Calculated properties

## W3Mo2S6Se4 (space group Cm, #8)
r²SCAN+D3(BJ) results
lattice parameter a: 12.80 angstrom
unit-cell edge length b: 3.224 angstrom
cell length c: 14.53 angstrom
theoretical density: 7.298 g/cc
avg. NN distance r_NN: 2.431 angstrom
conventional-cell β: 108.3 deg

## Mg2OsRuO8 (space group P2, #3)
MACE-MPA-0 (machine-learned potential) results
G_Hill: 51.80 GPa
VRH Young's modulus: 134.8 GPa
frequency of the highest optical mode at Γ in the computed cell: 747.7 cm⁻¹
excess enthalpy over a mechanical mixture of P2/c MgRuO4 and P2/c MgOsO4: -13.85 meV atom⁻¹
Poisson's ratio (Voigt–Reuss–Hill average): 0.301
v_L (polycrystal): 5.609 km/s

## Au5Zn2Ga2(110) (space group C2/m, #12), 7.8 Å film
HSE06 hybrid DFT results
E_vac − E_F: 4.69 eV

## MgScNiCu (space group F-43m, #216), Sc-site Hf, 1 in 8
HSE06 hybrid DFT results
substitutional energy: 0.23 eV

## InGa7Sb8 (space group Pmm2, #25), Ga-site Ge (site 1 of 5), 1 in 14
r2SCAN meta-GGA results
lattice parameter a: 4.395 angstrom
unit-cell edge length b: 8.790 angstrom
cell length c: 12.38 angstrom
average distance from the dopant site to its 4 nearest neighbors: 2.733 angstrom
lattice volume change on a per-atom basis: 0.984 %

## YTiNO2 (space group I212121, #24), N-site S, 1 in 8
r2SCAN meta-GGA results
substitutional energy: 1.80 eV

## Zr2Nb2Pd (space group I4/mmm, #139), neutral missing Pd atom, 25-atom cell, from the pure elements
rSCAN results
remark: doubtful: it includes the strain energy of another functional's geometry
defect formation enthalpy ΔH_f: 2.45 eV

## vanadium(IV) oxybromide (VOBr2) (space group Immm, #71), free-standing 2D crystal, 1 layer
PBEsol+DMFT results
largest persistent d-electron local moment in the paramagnet: 1.080 μB
largest instantaneous d-shell magnetic moment: 1.691 μB

## monoclinic aluminum orthoniobate(001), 18.5 Å film
HSE06@PBE results
conduction band minimum below the vacuum level: 2.86 eV

## Sc4IrPt2Zn (space group R-3m, #166), Sc-site La (8-fold site), 1 in 16
MACE-MPA-0 (machine-learned potential) results
substitutional energy: 1.02 eV

## In6Al2N5P3 (space group Cm, #8), neutral N self-interstitial, 32-atom cell, from the pure elements
DFT-LDA results
remark: doubtful: it includes the strain energy of another functional's geometry
defect formation enthalpy ΔH_f: 1.76 eV

## AuIn2Sn2Sb (space group R-3m, #166), neutral missing In atom, 24-atom cell, from the pure elements
HSE06 hybrid DFT results
remark: doubtful: it includes the strain energy of another functional's geometry
defect formation enthalpy ΔH_f: 0.41 eV